First-principles data

Crystal	Symmetry	System	Theory	Remark	Defect formation energy [eV]
ordered Ga0.75Al0.25As	P3m1, No. 156	neutral antisite arsenic on the gallium sublattice (site 2 of 6), relative to the pure elements, supercell of 48 atoms	PET-OMat-S+D3(BJ) (machine-learned potential)	-	2.00
SnTi2WS8	C2/m, No. 12	neutral antisite tin on the titanium sublattice, relative to the pure elements, supercell of 36 atoms	MS0	doubtful: it includes the strain energy of another functional's geometry	3.27
CdBa2H6	I4/mmm, No. 139	neutral missing hydrogen atom (12-fold site), relative to the pure elements, supercell of 45 atoms	r2SCAN+rVV10	-	1.17
ordered In0.5Ga0.375Al0.125P	Pm, No. 6	neutral missing indium atom (site 1 of 4), relative to the pure elements, supercell of 32 atoms	PET-OMat-S (machine-learned potential)	-	3.72